At the r2SCAN+rVV10 level, a H_{i} center in tetragonal CuAg2SbTe4 (I-42m) shows an E_bind (single H interstitial) of -0.39 eV, a relaxation volume of one H interstitial of -3.0 Å^3 and a Δμ_tot of the cell upon incorporation of a single H atom of 0.00 Bohr magnetons.
At the PBEsol level, orthorhombic BeFeNb (Imma) shows a cell volume per atom of 11.8 Å3/atom.
According to r2SCAN, BaCO3 (R3m) has a net spin moment of 0.00 μ_B/atom.
According to r2SCAN, MgIn14SnO24 (P-1) has a density ρ of 6.85 g/cm³, an energy above the convex hull of competing phases of 10 meV per atom and a cohesive energy (E_coh) of 4.55 eV/atom.
At the r2SCAN level, tetragonal Be2Pt2La (I4/mmm) (non-spin-polarized) shows a ΔH_f of -0.85 eV/atom.
According to r2SCAN, tetragonal MgK2F4 (I4/mmm) has a net spin moment of 0.00 μ_B/atom.
At the r2SCAN level, Zr3Si (P42/n) shows a density ρ of 6.06 g/cm³, a cohesive energy (E_coh) of 6.03 eV/atom and a Fermi-level density of states of 1.02 per eV per atom.
According to r2SCAN, the (101) facet of orthorhombic Cd3PdRb (Imma) has a surface energy γ of 0.44 J m-2.
According to r2SCAN, the (20-21) facet of trigonal In2Ag3 (P-3m1) has a work function of 4.20 eV.
According to r2SCAN+rVV10, cubic Ga4SbAs3 (P-43m) has a net spin moment of 0.00 μ_B/atom.
According to HSE06, monoclinic V3Sc2O8 (C2/m) has a calculated E_g^dir of 2.15 eV, a density ρ of 4.37 g/cm³ and an energy above the convex hull of competing phases of 6 meV per atom.
At the r2SCAN level, monoclinic CuNa4TeO6 (C2/c) shows a K_0 of 70 GPa.
At the r2SCAN level, monoclinic Fe9Cu16Si7Se32 (C2) (remark: the magnetic order is undecided) shows a largest atom-resolved magnetic moment of 3.41 Bohr magnetons, a saturation magnetisation μ_0M_s of 0.00 T, an absolute DOS spin polarization at E_F of 0.00 % and an energy change from FM to the most stable non-FM ordering of -54.7 meV per magnetic atom.
According to the study of doping limits (r2SCAN, against HSE06's band edges), monoclinic Ba2ZnP2O8 (C2/m) has an n-type Fermi-level limit below E_C of 0.90 eV.
At the r2SCAN level, the (210) surface of Ni2Si (Pnma) (no spin) shows a surface energy γ of 1.88 J m-2.
At the r2SCAN level, tetragonal praseodymium disilicide (I4_1/amd) shows an elastic shear modulus of 34 GPa and a tensile modulus of 90 GPa.